First-principles data

compound & symmetry & case & theory & remark & calculated band gap [eV] \\
\hline
Mo3 Nb3 Rh1 Ru1 & Pmm2 & - & r2SCAN+SOC & - & 0.00 \\
I1 O1 Sc1 & C2/m & - & HSE06+D3(BJ) & - & 3.07 \\
Sr2BiTaO6 & R-3 & - & DFT-HSE06 & - & 3.48 \\
N1 O1 Y2 & R-3m & fixed Sc2NO cell & DFT (LDA) & - & 0.00 \\
Au4 Cr1 & C2/m & +1.5% biaxial strain parallel to (001) & DFT (LDA) & - & 0.00 \\
In5PAs4 & I-4m2 & -1.2% biaxial strain in the (001) plane & TPSSh & doubtful: the k-mesh, or the interpolation on it, may be too coarse & 0.45 \\
Ag2 Ca1 In1 & Fm-3m & pressurized to 6 GPa & DFT-HSE06 & - & 0.00 \\
Ru5Ni & P4/mmm & - & DFT (LDA) & - & 0.00 \\